Simulation summary

## TiZnIn2 (P4/mmm), Cd substituting for Zn, 1 in 8
PET-OMAD-S (machine-learned potential) results
substitution energy: 0.19 eV

## TiIr2Ga (No. 123), substitutional hafnium on the titanium site (Hf_{Ti}), 1/8 substitution
HSE06 results
substitution energy: -0.05 eV

## WB (No. 15), substitutional bromine on the boron site (Br_{B}), 1/14 substitution
PBEsol results
substitution energy: 8.66 eV

## beta-Mn3Al9Si, substitutional vanadium on the manganese site, 1/6 substitution
MS0 results
substitution energy: 0.24 eV

## zinc blende GaN, substitutional iridium on the gallium site (Ir_{Ga}), 1/16 substitution
PBEsol results
substitution energy: 5.71 eV

## La2Ni4SbAs3 (P-4m2), Pb substituting for Sb, 1 in 4
HSE06 results
remark: doubtful: it includes the strain energy of another functional's geometry
substitution energy: 1.12 eV

## InBiTe2 (No. 160), substitutional thallium on the indium site (Tl_{In}), 1/7 substitution
LDA results
substitution energy: -0.20 eV

## δ-WN (P-6m2), B substituting for N, 1 in 18
r2SCAN+rVV10 results
substitution energy: -1.35 eV

## CeNiAs (No. 187), substitutional silicon on the arsenic site (Si_{As}), 1/8 substitution
PBEsol results
substitution energy: 0.77 eV

## MgCdZnSe3 (No. 44), substitutional iron on the zinc site (Fe_{Zn}), 1/5 substitution
r2SCAN+rVV10 results
remark: doubtful: it includes the strain energy of another functional's geometry
substitution energy: 1.17 eV

## Nb2CSe2, substitutional phosphorus on the carbon site (P_{C}) in a sheet, 1/9 substitution
r²SCAN results
substitution energy: 0.05 eV

## Lu4B3C4 (No. 10), substitutional nitrogen on the carbon site (N_{C}) (site 2 of 2), 1/16 substitution
PET-OMat-S (machine-learned potential) results
substitution energy: -2.55 eV

## Co2FeAl (No. 225), substitutional ruthenium on the iron site (Ru_{Fe}), 1/8 substitution
r²SCAN results
substitution energy: 0.60 eV

## Y2HfIr3 (No. 123), substitutional platinum on the iridium site (Pt_{Ir}) (12-fold site), 1/27 substitution
r²SCAN results
substitution energy: -0.67 eV

## Cs2RbTiF6 (No. 87), substitutional oxygen on the fluorine site (O_{F}) (6-fold site), 1/18 substitution
PBEsol results
substitution energy: -0.05 eV

## Cs3SbTe3 (No. 160), substitutional germanium on the antimony site (Ge_{Sb}), 1/4 substitution
LDA results
remark: doubtful: it includes the strain energy of another functional's geometry
substitution energy: 0.64 eV

## In3Ga3As5Sb (No. 25), substitutional phosphorus on the antimony site (P_{Sb}), 1/4 substitution
r2SCAN+SOC results
remark: doubtful: it includes the strain energy of another functional's geometry
substitution energy: -0.54 eV

## BaPt2As2 (I4/mmm), P substituting for As, 1 in 10
r²SCAN results
substitution energy: -0.15 eV

## ε-Ti2N (P42/mnm), Nb substituting for Ti, 1 in 16
SevenNet-l3i5 (machine-learned potential) results
substitution energy: 0.73 eV

## Zr4RhGe (No. 97), substitutional niobium on the zirconium site (Nb_{Zr}), 1/16 substitution
r2SCAN+SOC results
remark: doubtful: it includes the strain energy of another functional's geometry
substitution energy: 0.57 eV

## PtPdSn4 (No. 123), substitutional silver on the platinum site (Ag_{Pt}), 1/4 substitution
r2SCAN+D3(BJ) results
remark: doubtful: it includes the strain energy of another functional's geometry
substitution energy: 1.82 eV

## β-ZnMoO4, substitutional palladium on the zinc site (Pd_{Zn}), 1/4 substitution
BEEF-vdW results
remark: doubtful: it includes the strain energy of another functional's geometry
substitution energy: 3.12 eV

## Y4C5 (Pbam), Zr substituting for Y (5-fold site), 1 in 16
PBEsol results
substitution energy: -0.64 eV

## Ta2WGe6 (No. 21), substitutional bismuth on the germanium site (Bi_{Ge}) (next to 5 Ge, 2 Ta and 3 W), 1/24 substitution
LDA results
remark: doubtful: it includes the strain energy of another functional's geometry
substitution energy: 2.48 eV

## RuNiCu2Al4 (No. 38), substitutional cadmium on the aluminum site (Cd_{Al}) (site 1 of 2), 1/16 substitution
AM05 results
remark: doubtful: it includes the strain energy of another functional's geometry
substitution energy: 1.41 eV

## hexagonal Ga2S3, substitutional manganese on the gallium site (Mn_{Ga}) (site 1 of 2), 1/12 substitution
r²SCAN results
substitution energy: 0.50 eV

## InAlPSb (Pmc21), Ge substituting for Sb, 1 in 8
HSE06 results
remark: doubtful
substitution energy: 0.92 eV

## L12 UAl3, substitutional silicon on the aluminum site (Si_{Al}), 1/24 substitution
PBEsol results
remark: not the ground state
substitution energy: -0.52 eV

## L12 Ni3Sn, substitutional calcium on the tin site (Ca_{Sn}), 1/8 substitution
r²SCAN results
substitution energy: 1.57 eV

## Rb2Ag2SeTe (P-6m2), Cu substituting for Ag (next to 3 Te), 1 in 8
r²SCAN results
substitution energy: 0.11 eV

## Ca3V2O8 (No. 12), substitutional palladium on the calcium site (Pd_{Ca}) (site 1 of 2), 1/12 substitution
PBEsol results
remark: doubtful: the cell's symmetry or starting geometry may have kept it from a lower structure
substitution energy: 7.75 eV

## SnGeBi2Te5 (R3m), Cl substituting for Te (next to 6 Bi), 1 in 20
r2SCAN+rVV10 results
substitution energy: -0.51 eV